Calculated properties

r2SCAN meta-GGA run on V4Cr2C3H3 (C2/m) finished: largest atomic moment = 1.42 μB, magnetisation = 0.00 T, size of the spin polarisation at Fermi level = 0.0 %, lead of parallel spins over the best other order = -7 meV per magnetic atom
r2SCAN meta-GGA run on Li3Mn2Fe3O8 (P2) (remark: the magnetic order is undecided) finished: largest atomic moment = 3.98 μB, magnetisation = 0.00 T
r2SCAN meta-GGA run on Mn2Rh2Pd2InSn (R-3m) (remark: the magnetic order is undecided) finished: largest atomic moment = 4.09 μB, magnetisation = 0.00 T, size of the spin polarisation at Fermi level = 0.0 %, lead of parallel spins over the best other order = -3.4 meV per magnetic atom
r2SCAN+rVV10 run on MgMn2N2 (C2/m) finished: largest atomic moment = 2.91 μB, magnetisation = 0.00 T, size of the spin polarisation at Fermi level = 0.0 %
GGA-PBE run on Gd3O4 (C2/m) finished: largest atomic moment = 6.78 μB, magnetisation = 0.00 T, lead of parallel spins over the best other order = -8 meV per magnetic atom
r2SCAN meta-GGA run on CrTh2VS6 (P2_1/c) finished: largest atomic moment = 3.24 μB, magnetisation = 0.00 T, lead of parallel spins over the best other order = -34 meV per magnetic atom
r2SCAN+U run on Rb4NiO5 (P-1) finished: largest atomic moment = 0.80 μB, magnetisation = 0.00 T, lead of parallel spins over the best other order = -1 meV per magnetic atom
r2SCAN meta-GGA run on Sr2GaTcO6 (P4/mmm) finished: largest atomic moment = 1.06 μB, magnetisation = 0.19 T, size of the spin polarisation at Fermi level = 100 %, lead of parallel spins over the best other order = 20 meV per magnetic atom